Formula; Space group; Functional; Intrinsic resistivity at 300 K [uOhm cm]; expt.
MgPdGa; Pnma; r2SCAN; 14; -
YNi₂P₂; I4/mmm, No. 139; PBEsol; 16; -
ScCd₃; P6₃/mmc, No. 194; r2SCAN; 19; -
YbCu₂Si₂; I4/mmm, No. 139; r2SCAN; 8; -
rock-salt protactinium mononitride; -; PBEsol; 2; -
TiWRe₂; Fm3̄m, No. 225; PBEsol; 10; -
PtAuSbTe₃; P3m1, No. 156; r2SCAN; 28; -
Pd₃Hg₂O₂; R3̄m, No. 166; PBEsol; 20; -
Zr₆RuSb₂; P6̄2m, No. 189; r2SCAN; 123; -
RhSb; Pnma, No. 62; PBEsol; 30; -
MgTiB₄; P6/mmm, No. 191; PBEsol; 7; -
Pd₅InS; P4/mmm, No. 123; r2SCAN; 41; -
LiCa₂Al₃; R3̄m, No. 166; r2SCAN; 21; -
Sc₂NSe; P6₃/mmc, No. 194; PBEsol; 29; -
D022 titanium trialuminide; I4/mmm, No. 139; r2SCAN; 10; TiAl3 (I4/mmm): resistivity 20 μΩ cm (film, approximate value)
LiPt₂Be; Fm3̄m, No. 225; r2SCAN; 3; -